Calculated properties

Li2SiSe3 (space group Cmc21) was studied in revPBE0, where its computed smallest direct gap equals 4.244 eV and its median optical transition energy equals 7.988 eV.